First-principles data

Bi₂Te₂S (P3̄c1, No. 165) by rev-vdW-DF2 => sliding barrier ΔE_slide 0.55 meV/Å², interlayer sliding barrier (at the harder gap if there are two) 0.55 meV/Å²